r2SCAN meta-GGA run on InAs (F-43m) with Be on 1.56% of the In sites (2.8×10²⁰ cm⁻³), periodic array of neutral dopants, at the undoped r2SCAN+rVV10 lattice, no spin-orbit coupling (remark: not checked against measurements) finished: free holes per dopant = 1
LAK on r2SCAN+rVV10 geometries run on 2H-WSe2 (P63/mmc) with 6.25% of the Se atoms replaced by P (2.0×10²¹ cm⁻³), bulk layered crystal, periodic array of neutral dopants, at the undoped r2SCAN+rVV10 lattice, no spin-orbit coupling (remark: not checked against measurements) finished: free holes per dopant = 1
LAK on r2SCAN geometries run on heavily indium-doped SiGe (F-43m, 1.5×10²¹ dopant atoms/cm³ on 6.25% of the silicon sites), ordered alloy, periodic array of neutral dopants, at the undoped r2SCAN lattice, no spin-orbit coupling (remark: not checked against measurements) finished: free holes per dopant = 1
LAK on r2SCAN geometries run on heavily indium-doped SiGe (F-43m, 1.5×10²¹ dopant atoms/cm³ on 6.25% of the germanium sites), ordered alloy, periodic array of neutral dopants, at the undoped r2SCAN lattice, no spin-orbit coupling (remark: not checked against measurements) finished: free holes per dopant = 1